Crystal, Case, Method, Length of the most elongated Ru–Ru bond at 0% strain [angstrom], Centre-to-nearest-nucleus radius of the biggest void at 0% elongation [angstrom]
the (10-15)[1-210] symmetric tilt grain boundary in hcp Ru, "pulled along its normal at 0 K with the lateral lattice held, 60-site bicrystal 2.7 Å across at its narrowest with boundaries 12 Å apart, 450 eV cutoff, strain counted from the clean bicrystal's length", r²SCAN, 2.93, 2.1